Calculated properties

formula, space group, functional, V/N [Å³ per atom]
BaTiInSi2, Cmmm, GGA-PBE, 24
HgCdSTe, "Pmm2, orthorhombic", DFT-LDA, 29